Calculated properties

Q: What does PBEsol give for CsPdO6Cl (P312) (remark: without LO-TO splitting)?
A: The ω_max(Γ) is 706 cm⁻¹.